Simulation summary

(102)-oriented orthorhombic nickel monosilicide surface (No. 62), outer planes as cut: Ni/Ni/Si/Ni at depths of 0.0/0.6/1.2/1.3 Å, axes: 5.2 × 3.4 × 5.6 Å; r2SCAN+rVV10//rev-vdW-DF2 (remark: not checked against measurements); vacuum work function: 4.17 eV; vs experiment: NiSi (Pnma): work function 4.82 eV
amorphous In-Ga-Zn-O (In:Ga:Zn = 1:1:4), Ga atom (bonded to 4 O; 3.94 Å from the defect) at an O vacancy (charge +2; the missing O was bonded to 1 In, 1 Ga and 1 Zn; nearest metals In at 2.2 Å, Zn at 2.3 Å, Ga at 2.8 Å, Zn at 3.1 Å and Zn at 3.4 Å); LAK on r2SCAN geometries (remark: such values missed their lab check; a learned potential made the glass); ⁷¹Ga C_Q: -18.1 MHz
in-plane V_Se–V_Se divacancy in free-standing monolayer 1T-ZrSe2; r2SCAN+rVV10 (remark: a shallow level, mostly set by the cell's size; depends on the cell's size; such values missed their lab check); donor level (+/0) above Ev: 0.68 eV; donor level (+/0) below Ec: 0.16 eV; ε(+1/0) vs. vacuum: -5.31 eV
gaseous HfOBr⁺, singlet, cation of: bromooxohafnium; ωB97X-D3(BJ); interatomic distance d(Hf-O): 1.701 Å; interatomic distance d(Hf-Br): 2.414 Å; Br–Hf–O interatomic angle: 108 °
wurtzite GaN with Lu on 16.7% of the cation sites, (0001) film at 0% biaxial strain, one quasi-random Ga40Lu8N48 cell; r2SCAN+rVV10 (remark: not checked against measurements); electromechanical coupling factor kt²: 4.9 %
amorphous In-Ga-Zn oxide (In:Ga:Zn = 4:2:3), Zn atom (bonded to 3 O and 1 H; to 4 O without the defect; 1.94 Å from the defect) at an O vacancy holding two H (charge +2; as one H on metal and a hydroxyl; the missing O was bonded to 1 In, 1 Ga and 2 Zn; nearest metals Ga at 1.8 Å, Zn at 2.1 Å, In at 2.5 Å, Zn at 2.9 Å and Zn at 3.5 Å); LAK on r2SCAN geometries (remark: such values missed their lab check; a learned potential made the glass); ⁶⁷Zn quadrupole coupling constant (C_Q): -39.0 MHz
wurtzite GaN containing 16.7 at.% boron relative to total cations, 0 GPa, Ga40B8N48 quasirandom supercell, single configuration, one polar domain; r2SCAN+rVV10 (remark: not checked against measurements; functionals disagree widely); piezoelectric stress constant e33: -0.02 C m⁻²
β-Ga2O3 (C2/m), C on O's site next to C on O's site, charge -1, spin 1/2, on the O site with 3 Ga at a mean 1.87 Å and the O site with 3 Ga at a mean 1.87 Å, about C2h symmetry, nucleus: Ga with 3 O at 1.85 to 1.87 Å and 1 C at 1.99 Å, 1.99 Å from the atom with the most spin, mean of 4 alike; r2SCAN on HSE06 geometries; CQ(⁶⁹Ga): -21.1 MHz; Voronoi spin population of the atom: 0.066 electrons